DFT results

With DFT-PBEsol, we obtain for a HfTaVC$_2$(11-20) slab (R3m) (9.3 Å film) an electron work function of 3.42 eV.
Calculations on MgAl10O16 (R3m) with RS-DDH yield a calculated largest energy gap near the Fermi level of 8.004 eV and a calculated ε(lowest unoccupied) − ε(highest occupied) of 8.004 eV.